Formula; Symmetry; Case; Functional; Remark; Result
cubic InNb3; Pm-3n; Al at the In position, 1 in 8; BEEF-vdW; doubtful: it includes the strain energy of another functional's geometry; substitution energy -0.99 eV
rhombohedral Mo2Ti2V(0001) slab; R-3m; 4.5 Å film; DFT-PBEsol; -; N(E) within ~0.2 eV of E_F 1.040 states/eV per atom
rhombohedral Co4Ti3Zn; R-3m; -; DFT-PBEsol; -; "N(E) within ~0.4 eV of E_F 0.756 states/eV per atom; spin polarization around the Fermi energy 23.69 %; maximum spin magnetic moment on a single atom 0.603 μB"
U3ReO12; Im-3m; -; DFT-HSE06; doubtful: it includes the strain energy of another functional's geometry; formation energy referenced to the Pm-3m phases of UO3 and ReO3 95.83 meV per atom
tetragonal Ga3Rh4SnSr2; P-4m2; neutral Sn-on-Rh antisite (site 1 of 3), 30-atom cell, from the pure elements; PET-OMAD-S (machine-learned potential); -; E_form 1.33 eV
hexagonal ordered W0.25Mo0.75Se2; P-6m2; -; r²SCAN+D3(BJ); -; "a-axis lattice constant 3.301 Å; cell length c 26.04 Å"
Fe2P-type GePd2; -; Bi at the Ge position (site 1 of 2), 11.1% Bi; DFT-r2SCAN; -; "a-axis lattice constant 6.853 Å; cell length c 3.437 Å; mean dopant–neighbour distance over the 9 closest atoms 2.707 Å; relative change in volume per atom 3.289 %"
monoclinic ordered CsCuCdSe1.5S0.5; Cm; -; DFT-HSE06; -; "modulus of rigidity (Hill average) 6.00 GPa; VRH Young's modulus 16.16 GPa; polycrystalline Poisson's ratio ν (Hill average) 0.347; polycrystalline longitudinal sound velocity 2.294 km s⁻¹; isotropic aggregate V_S 1.110 km s⁻¹; Debye temperature Θ_D from the average sound velocity 119.2 K"
monoclinic Au2Cu8Si(100) slab; C2/m; 19.0 Å film; DFT-r2SCAN; -; E_surf 1.46 J m⁻²
cubic Cu4PtTa; F-43m; -; DFT-r2SCAN; -; formation enthalpy -0.20 eV per atom
tetragonal As4BeGeSiZn; I-4; -; PET-MAD-S 1.6 (machine-learned potential); -; formation enthalpy -0.25 eV per atom
tetragonal ordered Sn0.1Si0.9; I-4; neutral Si interstitial, 30-atom cell, Sn-rich; MS1; doubtful: it includes the strain energy of another functional's geometry; E_form 4.65 eV
orthorhombic Al6Co3NiRu2; Pmmm; Ge at the Al position (next to 6 Al, 4 Co, 2 Ni and 2 Ru), 1 in 12; HSEsol; -; N(E) within ~0.4 eV of E_F 0.208 states/eV per atom
cubic IrO2; Pa-3; As at the Ir position, 1 in 16; r²SCAN+SOC; -; substitution energy 0.10 eV
rhombohedral Al2LaMgPt4; R-3m; Ga at the Al position, 1 in 8; TM; -; N(E) within ~0.4 eV of E_F 0.390 states/eV per atom
CsIF6; R-3; (11-20) surface, 16.2 Å film; DFT-r2SCAN; -; E_surf -0.06 J m⁻²
monoclinic CrF4Ga; C2/c; Si at the Ga position, 1 in 6; DFT-PBEsol; -; "total spin magnetic moment of the cell 19 μB; maximum spin magnetic moment on a single atom 2.674 μB"
Ir2PdSi2; P4/mbm; (100) surface, 14.0 Å film; DFT (LDA); -; N(E) within ~0.2 eV of E_F 0.435 states/eV per atom
tetragonal AgPd4Zn5; P4/mmm; Pt at the Ag position, 1 in 4; DFT-PBEsol; -; N(E) within ~0.4 eV of E_F 0.261 states/eV per atom
HfPtAl; P-62m; (10-10) surface, 12.3 Å film; DFT-HSE06; doubtful: it includes the strain energy of another functional's geometry; E_surf 2.29 J m⁻²
W2Mo5; I4/mmm; neutral W vacancy, 35-atom cell, Mo-rich; PET-MAD-S 1.6 (machine-learned potential); -; E_form 2.70 eV
orthorhombic CoRh2S2Se2; Imma; -; BLYP; -; N(E) within ~0.4 eV of E_F 0.658 states/eV per atom
tetragonal AuCu4(110) slab; I4/m; 8.3 Å film; DFT (LDA); doubtful; N(E) within ~0.2 eV of E_F 0.334 states/eV per atom
tetragonal As3Cu4GeSr2; P-4m2; neutral As-site vacancy (5-fold site), 30-atom cell, from the pure elements; DFT-HSE06; doubtful: it includes the strain energy of another functional's geometry; E_form 2.67 eV
tetragonal CoNi2Pd(100) slab; I-4m2; 3.6 Å film; DFT-r2SCAN; -; "N(E) within ~0.2 eV of E_F 1.176 states/eV per atom; spin polarization around the Fermi energy -71.62 %; maximum spin magnetic moment on a single atom 2.140 μB"
tetragonal ordered Ti2Ge0.5Si0.5; P4/mcc; neutral Ge-site vacancy, 24-atom cell, from the pure elements; PET-OMat-S (machine-learned potential); -; E_form 2.53 eV
cubic AlPtV6; Pm-3; -; DFT-HSE06; -; N(E) within ~0.4 eV of E_F 0.705 states/eV per atom
cubic BaFeO3; -; -; PBEsol+DMFT; -; "long-time d-shell moment in the paramagnet (maximum over sites) 3.808 μB; maximum instantaneous local moment of a d shell 3.965 μB"
triclinic CLa6N2(001) slab; P-1; 8.3 Å film; DFT-HSE06; doubtful: it includes the strain energy of another functional's geometry; E_surf 0.62 J m⁻²
hexagonal GaSnTi4(11-20) slab; P-6m2; 4.6 Å film; DFT-HSE06; -; E_vac − E_F 4.26 eV
orthorhombic FeGaIr2PdTi2Zn; I2_12_12_1; -; MACE-MPA-0 (machine-learned potential); -; "isotropic aggregate V_S 2.145 km s⁻¹; Debye temperature Θ_D from the average sound velocity 297.7 K"
epsilon-NTi2; -; Ce at the Ti position, 25% Ce; DFT (LDA); -; N(E) within ~0.4 eV of E_F 1.262 states/eV per atom